Task: estimate the optPBE-vdW result for KNbO3 (P4mm).
Answer: computed largest spacing between adjacent energy levels near the Fermi level 1.651 eV and computed energy of the lowest unoccupied state relative to the highest occupied state 1.651 eV